DFT results

## Ba3In2Ge2 (barium indium germanide) (space group No. 71), (100) surface, 8.9 Å film
DFT (PBEsol) results
E_vac − E_F: 2.99 eV

## Hf2Pt2AlSb (space group I-42d)
DFT (PBEsol) results
remark: without LO-TO splitting
highest-frequency Γ mode without LO–TO splitting: 301 cm-1

## Cu2HfSSe2 (space group No. 2), neutral xenon interstitial defect (Xe_{i}), 24-atom cell, from the pure elements
HSE06 hybrid DFT results
formation energy E_f: 6.57 eV

## CuSn2GaO4 (space group C2/m), neutral O vacancy (next to 1 Cu, 2 Ga and 1 Sn), 32-atom cell
DD-PBE0 results
computed max. energy gap near E_F: 1.286 eV
computed ε(lowest unoccupied) − ε(highest occupied): 1.286 eV

## MnCo2Ge (manganese cobalt germanide) (space group No. 225), nickel at the manganese position (Ni_{Mn}), 1 in 8
PET-OMat-S (machine-learned potential) results
energy of substitution: 0.75 eV

## Sn2STe (space group Pmc21), Se substituting for Te, 1 in 8
HSE06 hybrid DFT results
computed max. energy gap near E_F: 0.628 eV
computed ε(lowest unoccupied) − ε(highest occupied): 0.628 eV

## InGa5As3Sb3 (space group Pmm2), neutral Sb vacancy (site 3 of 3), 24-atom cell, from the pure elements
DFT-LDA results
remark: doubtful: it includes the strain energy of another functional's geometry
formation energy E_f: 2.82 eV

## Ta2AlC MAX phase (space group P63/mmc), Co substituting for Al, 1 in 8
DFT-LDA results
density of states within about 0.4 eV of the Fermi energy: 0.420 states/eV per atom
spin polarisation in the vicinity of the Fermi level: -1.82 %
net spin magnetic moment per cell: 0.404 Bohr magnetons
maximum atom-resolved spin moment: 0.357 Bohr magnetons

## Mg2YAs2 (magnesium yttrium arsenide) (space group No. 164)
DFT (PBEsol) results
density of states within about 0.2 eV of the Fermi energy: 0.336 states/eV per atom
isotropic shear modulus μ (Hill approximation): 38.88 GPa
VRH Young's modulus: 98.13 GPa
single-crystal elastic constant C11: 111.9 GPa
single-crystal elastic constant C12: 48.80 GPa
single-crystal elastic constant C13: 46.84 GPa

## Sr2Pt4AlSi3 (strontium platinum aluminum silicide) (space group No. 21), barium at the strontium position (Ba_{Sr}), 1 in 6
PET-OMat-S (machine-learned potential) results
energy of substitution: 0.65 eV

## 2H-WTe2, arsenic at the tellurium position (As_{Te}), 1 in 16
rev-vdW-DF2 results
energy of substitution: 0.59 eV

## PdTl2Cl6 (palladium thallium chloride) (space group No. 225), (110) surface, 13.7 Å film
optB88-vdW results
surface energy: 0.27 J/m^2

## intermetallic MnCo2 (space group No. 227), iron at the manganese position (Fe_{Mn}), 1 in 8
HSE06 hybrid DFT results
energy of substitution: 0.14 eV

## K2NiF4-type Sr2RuO4, phosphorus at the oxygen position (P_{O}) (next to 1 Ru), 1 in 20
DFT (PBEsol) results
energy of substitution: 5.22 eV

## Ca2SnSe4 (calcium tin selenide) (space group No. 55), bromine at the selenium position (Br_{Se}) (next to 4 Ca and 1 Sn), 1 in 16
HSE06 hybrid DFT results
energy of substitution: -0.38 eV

## ZrAu2 (space group I4/mmm)
r2SCAN meta-GGA results
density of states within about 0.2 eV of the Fermi energy: 0.547 states/eV per atom
⟨v_F⟩: 2.582 10⁵ m/s